First-principles data

When ZrGeSiO₆ (P2, no. 3) is calculated with r²SCAN, the volume is 18 Å³/atom.